Calculated properties

crystal & system & method & remark & initial-state O 1s binding-energy shift (relative to its element's mean in the defect-free film) [eV] & initial-state O 1s binding-energy shift (relative to the same atom without the defect) [eV] \\
\hline
amorphous InGaZnO4 & O atom (bonded to 1 In, 1 Ga and 1 Zn; to 1 In, 1 Ga and 2 Zn without the defect; 2.56 Å from the defect) at interstitial H (charge -1; as a hydroxyl; nearest metals Zn at 2.4 Å, Zn at 2.5 Å, In at 2.6 Å, Zn at 3.0 Å and Ga at 3.4 Å) & r2SCAN & not checked against measurements; a learned potential made the glass; metals trap two of the electrons, and in HSE06 such forms are almost never as stable as charge +1; without the cell's charged background, about 0.2 eV higher per unit of positive charge; with the core hole its sign may differ & -0.74 & -1.38 \\